| Formula | Symmetry | System | Theory | Remark | Change in the work of rigid separation from the pure host value, per magnesium atom [eV] | Ideal cleavage strength (rigid separation) [GPa] | Relative change in maximum cleavage stress compared with the pristine crystal [%] |
|---|---|---|---|---|---|---|---|
| AlN | P63mc | cleavage through a sheet of Mg on Al sites in the (10-10) plane, wurtzite structure, 1.62 Mg per nm² or 1 per 4 primitive cells of the plane, neutral cell, cut between atomic planes 1.79 Å apart, with Al and N outermost on both sides | r2SCAN meta-GGA | not checked against measurements | -1.85 | 41.4 | -7.1 |